First-principles data

We ran DFT-HSE06 on LaV₃O₉ (lanthanum vanadium oxide) (P2₁/m) and found that its average volume per atom is 13.4 Å3/atom.

We ran r2SCAN+rVV10 on ScTi2N2 (R-3m) and found that its average volume per atom is 11.9 Å3/atom.